Calculated properties

| Compound | System | Method | Remark | Segregation energy relative to the film center (negative = favorable) [eV per Si] |
|---|---|---|---|---|
| free-standing (111) slab of polar orthorhombic (Pca21) Hf0.5Zr0.5O2 with 6 cation layers | polar axis c, Hf and Zr in alternate planes, 1×2 cell, with 2 × (OH⁻ added on the positive face and H⁺ added on the negative face), doped with 1 Si for Hf per 91 Å² cell, dopants in the outermost cation layer at the polarization's positive face | r²SCAN on r²SCAN+rVV10 geometries | the same calculation in r2SCAN+rVV10 missed its lab check; includes a lasting rearrangement of the host | -1.554 |